## CaI₂, substitutional Se on the I site in a sheet, substitution level 1/24
r²SCAN results
electron affinity: 5.89 eV

## Ba₃O₆W (0 1 0) surface in C2/m, 12.1 Å thick layer
HSE06 results
electron affinity: 1.71 eV